Calculated properties

The Hf_{Al}–V_{Al} center in w-AlN (charge 0, spin 1, about Cs symmetry, nucleus: N with 4 Al at 1.89 to 1.90 Å, 2.89 Å from the atom with the most spin, mean of 2 alike) was studied in DD-PBE0 on HSE06 geometries, where its isotropic ¹⁴N hyperfine coupling a equals 1.82 MHz, its axial ¹⁴N hyperfine coupling b (A∥ = a + 2b) equals 0.98 MHz, its quadrupole coupling eQVzz/h of ¹⁴N equals -0.06 MHz and its net spin on the atom (in its Voronoi cell) equals 0.033 electrons.
B on N's site in BN [F-43m] (charge +1, spin 1/2, about Cs symmetry, nucleus: N with 4 B at 1.55 to 1.57 Å, 2.54 Å from the atom with the most spin, mean of 2 alike) was studied in r2SCAN on HSE06 geometries (remark: the ground state is unsure; in a test radical the isotropic part was over 25% off the all-electron value), where its isotropic ¹⁴N hyperfine coupling a equals 8.40 MHz and its axial ¹⁴N hyperfine coupling b (A∥ = a + 2b) equals 2.71 MHz.
The Be_{Ga}–In_{Ga} center in wurtzite GaN (charge 0, spin 1/2, about C1 symmetry, nucleus: N with 4 Ga at 1.95 to 1.96 Å, 2.98 Å from the atom with the most spin) was studied in DFT-HSE06, where its isotropic ¹⁴N hyperfine coupling a equals 4.12 MHz, its axial ¹⁴N hyperfine coupling b (A∥ = a + 2b) equals 2.53 MHz, its quadrupole coupling eQVzz/h of ¹⁴N equals 0.23 MHz, its field-gradient asymmetry η equals 0.33, its net spin on the atom (in its Voronoi cell) equals 0.044 electrons and its net s spin on the atom (in its PAW sphere) equals 0.002 electrons.
The point defect Hg_{Si} in beta-Si₃N₄ (charge -3, spin 1/2, about Cs symmetry, nucleus: N with 3 Si at 1.72 to 1.77 Å, 3.09 Å from the atom with the most spin, mean of 2 alike) was studied in DFT-HSE06 (remark: this charge is never the stable one), where its isotropic ¹⁴N hyperfine coupling a equals 2.68 MHz, its axial ¹⁴N hyperfine coupling b (A∥ = a + 2b) equals 0.88 MHz, its quadrupole coupling eQVzz/h of ¹⁴N equals -2.32 MHz, its field-gradient asymmetry η equals 0.18, its net spin on the atom (in its Voronoi cell) equals 0.022 electrons and its net s spin on the atom (in its PAW sphere) equals 0.001 electrons.